optB88-vdW//rev-vdW-DF2 run on reaction Ir(EtCp)(CO)2* → Ir(EtCp)(CO)* + CO* on Ir(111) precovered with 5.6 CO per nm², supercell area of 1.61 nm² (remark: the same calculation in rev-vdW-DF2 missed its lab check on clean surfaces' barriers; any barrier to entering the layer is left out) finished: saddle-point energy with respect to the gaseous reactant = -2.62 eV
optB88-vdW//rev-vdW-DF2 run on SiBr3CH3* dissociation into SiBr3* + CH3* on ScSi(010) with a mixed Sc/Si termination (c < a < b) (remark: the same calculation in rev-vdW-DF2 missed its lab check; it probably has a faster way to split; only an estimate, as no saddle converged; a reactant or product has no intact minimum) finished: saddle-point energy with respect to the gaseous reactant = -1.73 eV
RPBE//rev-vdW-DF2 run on Al(CH3)2–H bond-breaking step AlH(CH3)2* → Al(CH3)2* + H* on Al-terminated RuAl(100) with 11.2 CO nm⁻² preadsorbed, supercell area of 1.07 nm² (remark: the surface itself rearranges; the layer rearranges into a higher form than its reference, and a lower one may exist) finished: saddle-point energy with respect to the gaseous reactant = 3.62 eV
r2SCAN+rVV10//rev-vdW-DF2 run on the reaction CH3CH2I* → CH2CH2I* + H* on Ru(0001) precovered with 1.3 hfac per nm², 1.59 nm² cell, hfac: hexafluoroacetylacetonate (remark: the same calculation in rev-vdW-DF2 missed its lab check on clean surfaces' barriers; any barrier to entering the layer is left out; a reactant or product has no intact minimum; further bonds break past the saddle) finished: saddle-point energy with respect to the gaseous reactant = -1.62 eV
rev-vdW-DF2 run on the reaction WO2Cl2* → WO2Cl* + Cl* on Si-terminated tetragonal WSi2(112) precovered with 7.2 H per nm², 1.24 nm² cell (remark: this method missed its lab check on clean surfaces' barriers; the saddle has no imaginary mode on a rigid slab; the layer rearranges into a higher form than its reference, and a lower one may exist) finished: saddle-point energy with respect to the gaseous reactant = -1.93 eV, ETS(covered) − ETS(clean), both relative to the gas phase = 0.25 eV
rev-vdW-DF2 run on decomposition of surface-bound SiH4 to surface-bound SiH3 and H on Mo(321) with 5.4 coadsorbed Si atoms per nm², supercell area of 1.11 nm² (remark: this method missed its lab check on clean surfaces' barriers) finished: saddle-point energy with respect to the gaseous reactant = -1.57 eV
optB88-vdW//rev-vdW-DF2 run on dissociation of adsorbed HCOOH into adsorbed CHOH and O on the Rh(211) surface precovered with 1.7 MeCp ligands per nm², supercell area of 1.78 nm² (remark: the same calculation in rev-vdW-DF2 missed its lab check on clean surfaces' barriers; the layer has a lower arrangement that the search missed; any barrier to entering the layer is left out) finished: saddle-point energy with respect to the gaseous reactant = -0.23 eV
optB88-vdW//rev-vdW-DF2 run on the reaction HBr* → Br* + H* on Al-terminated Al3Ti(110) precovered with 8.6 Br per nm², 1.4 nm² cell (remark: the same calculation in rev-vdW-DF2 missed its lab check on clean surfaces' barriers; the layer has a lower arrangement that the search missed; the surface itself rearranges; counts from the reactant's rearranged layer; may include a further rebuilding of the surface) finished: saddle-point energy with respect to the gaseous reactant = 0.71 eV, ETS(covered) − ETS(clean), both relative to the gas phase = 0.95 eV
RPBE//rev-vdW-DF2 run on the reaction Mo(CO)6* → Mo(CO)5* + CO* on Si-terminated tetragonal MoSi2(112) precovered with 19.4 Mo per nm², 1.65 nm² cell (remark: only an estimate, as no saddle converged) finished: saddle-point energy with respect to the gaseous reactant = -2.31 eV
optB88-vdW//rev-vdW-DF2 run on reaction Rh(CH2CHCH2)(CO)2* → Rh(CH2CCH2)(CO)2* + H* on Si-terminated MnP-type RhSi(011) (axes b < a < c) precovered with 3.8 CH2CHCH2 per nm², supercell area of 1.58 nm² (remark: the same calculation in rev-vdW-DF2 missed its lab check on clean surfaces' barriers; the layer has a lower arrangement that the search missed; the surface itself rearranges; the barrier may be too low, as DFT didn't follow the whole path; any barrier to entering the layer is left out) finished: saddle-point energy with respect to the gaseous reactant = -0.13 eV
RPBE//rev-vdW-DF2 run on SiH3N(CH3)2(a) → N(CH3)2(a) + SiH3(a) on Si-terminated CoSi2(111) with 1.8 adsorbed PF3 per nm², supercell area of 1.12 nm² (remark: a lower path may have been missed; any barrier to entering the layer is left out) finished: saddle-point energy with respect to the gaseous reactant = 0.74 eV
RPBE//rev-vdW-DF2 run on surface step Ni(CH2CHCH2)2* → Ni(CH2CHCH2)(CH2CCH2)* + H* on the Ni termination of δ-Ni2Si(100) (cell axes b < a < c) covered beforehand with 2.9 N(CH3)2 per nm², supercell area of 1.05 nm² (remark: the layer rearranges into a higher form than its reference, and a lower one may exist) finished: saddle-point energy with respect to the gaseous reactant = 1.83 eV